Computed values

Crystal; Space group; Functional; Remark; Top optical phonon [cm⁻¹]
MgCdZn2; I4/mmm; BEEF-vdW; without LO-TO splitting; 201